Calculated properties

In₄AlP₄As in R3m, #160 (biaxially strained by +2% in the (11-20) plane) was studied in HSE06, where its volume equals 26 Å³/atom.
KZnN₃O₆ in R3, #146 was studied in PBEsol, where its energy of formation equals -0.7 eV/atom.
Al3SbAs2 in P-3m1 (P3m1 order with 17% unlike pairs) was studied in LDA, where its density of states within about 0.4 eV of the Fermi level equals 0.334 states/eV per atom.
SrAuSe₂ in C2/m, #12 was studied in MGGAC, where its calculated smallest direct gap equals 1.213 eV.
Within HSE03, Rb₃VTe₄ in I-43m, #217 is found to have a volume of 43 Å³/atom.
Within PBEsol, ZrCoNi₆ in P4/mmm, #123 is found to have a transverse speed of sound in a polycrystal of 3.064 km/s and an elastic Debye temperature of 451.7 K.
Within r2SCAN, Ti₄TaAl₅ in P4/mmm, #123 (biaxially strained by -1.6% in the (001) plane) is found to have a volume of 16 Å³/atom.
Mg2CdZn4O7 in R3m was studied in r2SCAN, where its energy of formation equals -1.9 eV/atom.